* thermal ALD of TiSi2 on Si-terminated C54-TiSi2(111) from Ti(CH3)2Cp2, then SiCl4, then H2, doses: 10 Pa for 2 s then 100 Pa for 10 s then 100 Pa for 10 s, with 5 s purges: a mean-field microkinetic model on RPBE//rev-vdW-DF2 (worse than guessing on published processes) (remark: this model missed its lab check; the model has no sink for the precursor's carbon, so any that stays limits growth; saturation is unsure, as dense layers rebuild the surface; no growth of TiSi2; that may be false, as this functional puts deposition too far uphill) net Si growth per cycle (100 °C) 0.00 atoms/nm², net Ti growth per cycle (100 °C) 0.00 atoms/nm², net Si growth per cycle (200 °C) 0.00 atoms/nm², net Ti growth per cycle (200 °C) 0.00 atoms/nm², net Si growth per cycle (300 °C) 0.00 atoms/nm², net Ti growth per cycle (300 °C) 0.00 atoms/nm²
* thermal ALD of TaSi2 on Si-terminated TaSi2(10-12) from TaCl5, then SiH4, doses: 10 Pa for 2 s then 100 Pa for 10 s, with 5 s purges: a mean-field microkinetic model on RPBE//rev-vdW-DF2 (worse than guessing on published processes) (remark: this model missed its lab check; some by-products' volatility is assumed; saturation is unsure, as dense layers rebuild the surface; no growth of TaSi2; that may be false, as this functional puts deposition too far uphill) net Si growth per cycle (100 °C) 0.00 atoms/nm², net Ta growth per cycle (100 °C) 0.00 atoms/nm², net Si growth per cycle (200 °C) 0.00 atoms/nm², net Ta growth per cycle (200 °C) 0.00 atoms/nm², net Si growth per cycle (300 °C) 0.00 atoms/nm², net Ta growth per cycle (300 °C) 0.00 atoms/nm²
* thermal ALD cycle WOCl4 → purge → SiH2Cl2 → purge for WSi2 on Si-terminated WSi2(112) of the tetragonal phase, doses: 10 Pa for 2 s then 100 Pa for 10 s, with 5 s purges: a mean-field microkinetic model on optB88-vdW//rev-vdW-DF2 (worse than guessing on published processes) (remark: this model missed its lab check; some by-products' volatility is assumed; saturation is unsure, as dense layers rebuild the surface; no growth of WSi2, with solid SiO2 favoured; that may be false, as this functional puts deposition too far uphill; not yet steady) net Si growth per cycle (300 °C) 0.063 atoms/nm², net W growth per cycle (300 °C) 0.00 atoms/nm², net Si growth per cycle (400 °C) 0.0056 atoms/nm², net W growth per cycle (400 °C) 0.00 atoms/nm²